Q: What does DFT (r2SCAN) give for tetragonal Pd3Ge (211) (I4/mcm)?
A: The work function is 4.75 eV.

Q: What does DFT (r2SCAN) give for tetragonal Sc2Au2Sn (201) (P4/mbm)?
A: The work function is 3.68 eV.

Task: estimate the DFT (r2SCAN) result for tetragonal CePdPtGe2 (101) (P4/nmm).
Answer: work function 3.19 eV

Task: estimate the DFT (r2SCAN) result for the (10-14) surface of LuThSe2 (R-3m).
Answer: work function 2.58 eV